Computed values

At the HSE06 ΔSCF on r²SCAN geometries level, a H–O defect pair (H(i)–O(i)) in ZnGaInO4 in P2/m, #10 (Ga and Zn ordered in rows, charge +1, on the O site with 1 Ga at 1.94 Å and 3 In at 2.21 to 2.23 Å, atom: O with 1 H at 0.99 Å, 2 Ga at 2.00 to 2.02 Å, 1 Zn at 2.16 Å and 1 O at 2.57 Å, 1.0 Å from the defect) (remark: such values missed their lab check) shows an oxygen 1s core-electron binding energy minus its value at the same site in the defect-free lattice of 2.31 eV and a ΔEB(O 1s) relative to the perfect-crystal O site average of 2.58 eV.